First-principles data

trigonal ScMgCu2Ga2 (No. 164) was studied in r2SCAN, where its plasma frequency ωp equals 5.81 eV, its Fermi-surface rms average of vF equals 7.06 ×10⁵ m/s, its λ × ρ0 equals 11.4 ×10⁻¹⁶ Ω m², its minimum plasma frequency equals 5.20 eV, its max. plasma freq. equals 6.87 eV and its best-axis ρλ equals 8.88 ×10⁻¹⁶ Ω m². Within r2SCAN, orthorhombic YMn2CP (No. 63) is found to have an interband ε2 at 3 eV of 14 and an interband ε2 at 5 eV of 7.7. rhombohedral Tl2SrVCl6 (No. 148) was studied in r2SCAN+U+rVV10, where its energy above the hull (EAH) equals 46 meV/atom, its ρ_calc equals 4.52 g cm⁻³ and its formation energy with SOC equals -1.738 eV per atom. Within r2SCAN+rVV10, monoclinic Ca2LaYSe4 (No. 10) is found to have a Ca 3d projected DOS at the Fermi level (states/eV per Ca atom) of 0.27, a La 5d projected DOS at the Fermi level (states/eV per La atom) of 0.99, a La 4f projected DOS at the Fermi level (states/eV per La atom) of 0.17, an Y 4d projected DOS at the Fermi level (states/eV per Y atom) of 1.04 and a Se 4p projected DOS at the Fermi level (states/eV per Se atom) of 0.064. Within r2SCAN+rVV10, orthorhombic Rb2Mg5As4 (No. 63) is found to have a me*[010] of 0.14 mₑ, an electron effective mass along c of 0.16 mₑ and an electron effective mass along a of 0.17 mₑ. Within r2SCAN, Mn5Sb (Cmmm) is found to have a Bader partial charge averaged over Mn sites of 0.19 e and a Bader partial charge averaged over Sb sites of -0.93 e. Within HSE06, trigonal TlBiNiCl6 (No. 149) is found to have a calculated smallest direct gap of 3.69 eV and a calculated band gap including spin-orbit coupling of 3.46 eV. Within r2SCAN+SOC, orthorhombic VFe14Co (No. 65) is found to have an orbital moment per V atom (M ∥ a) of -0.025 μ_B, an orbital moment per Co atom (M ∥ a) of 0.065 μ_B, an orbital magnetic moment of vanadium with spins along the b axis of -0.024 μ_B and an orbital magnetic moment of cobalt with spins along the b axis of 0.062 μ_B.